Simulation summary

Calculations on HP2-SiS2 (space group P21/c, #14) with GGA-PBEsol yield a formation enthalpy of -0.67 eV/atom. Experimentally, SiS2 (Ibam) has a formation enthalpy of -250.6 kJ/mol (298 K). With LDA, we obtain for Ca2ScSbO6 (space group Fm-3m, #225) a computed band-gap energy of 3.82 eV. Calculations on Mg2Zn8Se2Te5S3 (space group Pm, #6) with r²SCAN yield a reciprocal of the direction-averaged inverse hole effective mass of 0.335 m0 and a mixing energy relative to MgZn4SeTe4 and MgZn4SeS4 in the R3m structure of 18.42 meV/atom. Calculations on Li2CoGeS4 (space group Pc, #7) with AK13 yield a maximum spin magnetic moment on a single atom of 2.474 Bohr magnetons. With HSE06, we obtain for Hf3Ir3Co3Al2In (space group Imm2) a computed band-gap energy of 0.00 eV. Calculations on HfTi2MoN4 (space group P2/m) with PET-OMat-S (machine-learned potential) yield an elastic-constant Debye temperature TD of 588.9 K. Calculations on the (010) Pd3Ni2 surface (space group C2/c, #15) (13.1 Å slab) with HSE06 yield a work function φ of 4.51 eV. With GGA-PBEsol, we obtain for BaNi3Zn2 (space group P6/mmm) a formation enthalpy of -0.14 eV/atom. Calculations on SnF3 (space group Fm-3m, #225) with GGA-PBEsol (remark: doubtful) yield a reciprocal of the direction-averaged inverse hole effective mass of 1.125 m0. With GGA-PBEsol, we obtain for Cu2AlGaSe2Te2 (space group C2, #5) a mean atomic volume of 24.1 A^3/atom. Calculations on W on the vanadium site in VCuAl (space group P4/nmm, #129) (1/8 substitution) with LDA yield a density of states N(E) averaged over approximately EF ± 0.4 eV of 0.548 states/eV per atom. With HSE06, we obtain for a neutral interstitial F atom in Mg2CdZn4O7 (space group Cm, #8) (28 atoms per supercell) a computed widest gap in the density of states around EF of 2.507 eV, a computed E_LUMO − E_HOMO of 0.000 eV, a total magnetic moment per cell of 1 Bohr magnetons and a maximum spin magnetic moment on a single atom of 0.222 Bohr magnetons. Calculations on the (001) YIrO4 surface (space group P21/c, #14) (7.2 Å slab) with SevenNet-0 (machine-learned potential) yield a surface energy γ of 0.92 J m⁻². Calculations on Be on the Si site (site 2 of 2) in orthorhombic FeSi2 (1/16 substitution) with PBEsol+DMFT yield a largest long-lived d-shell local moment in the paramagnetic state of 0.926 Bohr magnetons and a max. d-shell μ_inst of 1.843 Bohr magnetons. With GGA-PBEsol, we obtain for a neutral Cu-on-As antisite in Mg2CuAs2O8 (space group P-1, #2) (26 atoms per supercell) a computed widest gap in the density of states around EF of 1.820 eV and a computed E_LUMO − E_HOMO of 0.000 eV. With GGA-PBEsol, we obtain for a neutral N vacancy defect (next to 4 Al) in GaAl2N3 (space group I-4m2, #119) (relative to the pure elements, supercell of 54 atoms) a defect formation energy of 5.78 eV.